Calculated properties

crystal, space group, case, functional, result
chalcopyrite GaCuSe2, -, "(001)-plane biaxial strain: +1.6%, cell clamped out of plane", DFT-PBEsol, average nearest-neighbor distance 2.429 Å; shortest center-to-vertex distance in the Se coordination polyhedron 2.416 Å; longest Se bond length in the first coordination shell 2.468 Å
TaSrP2Br, "Ima2, no. 46", -, DFT-PBE, calculated band gap Eg 0.00 eV